Computed values

Task: estimate the DFT (PBEsol) result for rhombohedral diantimony trisulfide (R-3c, no. 167) (at 0.5 GPa) (remark: doubtful: it relaxed to a cell whose proportions differ from the given one's by over 8%).
Answer: direction-averaged hole mass mh (harmonic mean) 0.234 m_e and median optical excitation energy 2.679 eV

Task: estimate the r2SCAN meta-GGA result for hexagonal yttrium ruthenium silicide (YRu3Si2) (P6/mmm, no. 191) (+1% biaxial strain in the (10-10) plane).
Answer: theoretical bandgap energy 0.0 eV